compound	symmetry	system	method	work function [eV]
Ti5As3	P63/mcm	(11-22) surface	DFT-r2SCAN	3.77
Sc3HgN (310)	Pm-3m	-	DFT-r2SCAN	3.07
Ba3Ti2O6 (001)	I4/mmm	-	DFT-r2SCAN	2.00
V8Ga (02-21)	R-3	-	DFT-r2SCAN	3.77
Y3Si	Pnma	(100) surface	DFT-r2SCAN	3.11
Fe13Ge2 (11-2)	P-1	-	DFT-r2SCAN	4.69
NaIn8	I4/mmm	(001) surface	DFT-r2SCAN	3.80
Rh2MnSb (112)	I4/mmm	-	DFT-r2SCAN	4.44
Hf3Zr2Ni2 (201)	C2/m	no spin	DFT-r2SCAN	3.58
Ti8AlC4	I4/m	(310) surface	DFT-r2SCAN	3.73
BaFe2P2 (001)	I4/mmm	-	DFT-r2SCAN	1.51
FePd4 (121)	I4/m	-	DFT-r2SCAN	4.91
ThMgC (210)	P4/nmm	-	DFT-r2SCAN	2.86
Mo3Si4	I4/mmm	(110) surface	DFT-r2SCAN	4.46
NbAu (101)	P4/nmm	-	DFT-r2SCAN	4.18
Ti2Pd3 (010)	Cmcm	-	DFT-r2SCAN	4.38